Compound; Space group; Case; Method; Remark; Result; observed
CdSiP₂ chalcopyrite; -; -; DFT-r2SCAN; -; formation energy per atom -0.29 eV/atom; formation enthalpy = -108.8 kJ/mol
TlInF3; C2/m; (110) surface, 16.7 Å film; DFT-HSE06; -; ionization potential (IP) 6.28 eV; -
ordered Cd₀.₂₅Hg₀.₇₅S; I4̄2m; In_Cd center, 1 in 4; DFT (LDA); -; calculated ε(lowest unoccupied) − ε(highest occupied) 0.000 eV; -
NaCl-type YbAs; -; Ti_Yb center, 1 in 16; DFT-HSE06; -; density of states within about 0.4 eV of the Fermi energy 0.935 states/eV per atom; -
Sn₃Ge₇Si₂; P3m1; -; SCAN+rVV10; doubtful; density of states within about 0.4 eV of the Fermi energy 0.170 states/eV per atom; -
Mg-Sc-Pd compound MgSc₂Pd₃; P3̄m1; (101̄0) surface, 11.9 Å film; vdW-DF3-opt1; doubtful: it includes the strain energy of another functional's geometry; surface energy per unit area 1.53 J/m2; -
In₃Al₃P₅As; Pmm2; v_P⁰ center (site 3 of 5), 24-atom cell, from the pure elements; DFT (LDA); doubtful: it includes the strain energy of another functional's geometry; E_form 4.00 eV; -
anticotunnite Li₂O(001) surface; -; 11.7 Å film; DFT-r2SCAN; -; conduction band minimum below the vacuum level 0.86 eV; -
Zr-Ir-Co compound ZrIrCo₄; F4̄3m; Rh_Co center, 1 in 16; DFT-HSE06; doubtful: it includes the strain energy of another functional's geometry; substitutional energy -1.23 eV; -
palladium zirconium arsenide PdZrAs₂; P4/nmm; (100) surface, 7.7 Å film; DFT-r2SCAN; -; calculated VBM–CBM gap 0.00 eV; -
cubic Ca₂Sn(110) surface; -; 10.6 Å film; DFT-r2SCAN; -; conduction band minimum below the vacuum level 2.77 eV; -
Mg2Cd2S3Te; R3m; (11-20) surface, 10.5 Å film; DFT-r2SCAN; -; ionization potential (IP) 5.79 eV; -
InP; P42/mnm; (001) surface, 6.2 Å film; HISS; -; calculated VBM–CBM gap 1.39 eV; bulk InP (phase not stated): band gap = 1.34 eV (direct, optical)
Zr-Au-Al compound ZrAuAl₂; -; (001) surface slab, about 13 Å thick (on the ordered crystal's own axes), with Ga for the outermost Al; DFT-r2SCAN; -; work function φ 4.49 eV; -
η-UO₃(100) surface; -; 13.0 Å film; DFT-PBEsol; -; conduction band minimum below the vacuum level 5.26 eV; -
W₂Mo₂S₅Te₃; Pm; W_Mo⁰ center (next to 4 S and 2 Te), 24-atom cell, from the pure elements; rev-vdW-DF2; doubtful: it includes the strain energy of another functional's geometry; E_form 0.25 eV; -
tetragonal MoO₂(101) surface; -; 7.8 Å film; vdW-DF2; -; magnetic moment per atom 0.15 Bohr magnetons per atom; -
ordered AlP₀.₂Sb₀.₈(112̄0) surface; R3m; 4.3 Å film; DFT-HSE06; -; conduction band minimum below the vacuum level 3.54 eV; -
titanium nickel gallium nitride Ti₄NiGaN₂; P6̄m2; (112̄0) surface, 4.4 Å film; r²SCAN+rVV10; -; calculated VBM–CBM gap 0.00 eV; -
Ba-Sr-Mg-In compound Ba₄Sr₈Mg₃In; I4mm; -; PET-OMat-S (machine-learned potential); -; volume per atom 48.3 Å3/atom; -
magnesium tin oxide MgSn₃O₄; C2/m; -; HSEsol; -; calculated smallest direct gap 1.712 eV; -
Zr-Nb-V compound ZrNbV₄; F4̄3m; Hf_Zr center, 1 in 4; LAK; doubtful: it includes the strain energy of another functional's geometry; substitutional energy -0.20 eV; -
GaSiO₃; P3̄1m; -; DFT-r2SCAN; -; volume per atom 11.5 Å3/atom; -
Hf-Pd-Al compound HfPd₈Al₂; Immm; -; MS-B86bl; doubtful: it includes the strain energy of another functional's geometry; formation energy per atom -0.77 eV/atom; -